With HSE06 on r²SCAN geometries, we obtain for an O atom (bonded to 1 In, 2 Ga and 1 Zn; 3.80 Å from the defect) at an O vacancy (charge +2; the missing O was bonded to 1 Ga and 2 Zn; nearest metals Zn at 1.9 Å, Zn at 2.0 Å, Ga at 2.2 Å, Zn at 3.3 Å and Ga at 3.5 Å) in amorphous InGaZnO4 of low density (5.24 g/cm³) (remark: such values missed their lab check; a learned potential made the glass) a ¹⁷O C_Q of 3.97 MHz.

With r²SCAN, we obtain for aluminum-doped 4H-SiC (P6_3mc) containing 1.3×10²¹ cm⁻³ of substitutional Al_C (2.78% of that sublattice) (periodic array of neutral dopants, site beside 4 Si (quasi-cubic), at the undoped r2SCAN lattice, a competing form, moved to the site beside 4 Si (hexagonal), site symmetry 3m) (remark: not checked against measurements) an energy above the most stable configuration (3m site symmetry) of 0.00 eV, a mean NN distance d_NN of Al of 2.195 angstrom, a shortest bond length around Al of 2.187 angstrom, a longest first-neighbour distance around the aluminum atom of 2.198 angstrom, an Al offset from the regular lattice position of 0.04 angstrom and a M_tot per dopant of 0.78 Bohr magnetons.